wurtzite ZnS with 25% Mg on the cation sublattice, stress-free, Zn36Mg12S48 SQS supercell, one configuration by r2SCAN+rVV10 → mean Born effective charge of Zn (perpendicular to c) 1.92 e, mean Born effective charge of Zn (along c) 2.01 e, mean Born effective charge of Mg (perpendicular to c) 1.93 e, mean Born effective charge of Mg (along c) 2.02 e, mean Born effective charge of S (perpendicular to c) -1.92 e, mean Born effective charge of S (along c) -2.01 e
wurtzite ZnO doped with Y (12.5% of cation sites), charge-compensated by cation vacancies (6.25% of cation sites), stress-free, Zn39Y6O48 SQS supercell, one configuration by r2SCAN+rVV10 → mean Born effective charge of Zn (perpendicular to c) 2.05 e, mean Born effective charge of Zn (along c) 2.11 e, mean Born effective charge of Y (perpendicular to c) 3.60 e, mean Born effective charge of Y (along c) 3.77 e, mean Born effective charge of O (perpendicular to c) -2.11 e, mean Born effective charge of O (along c) -2.19 e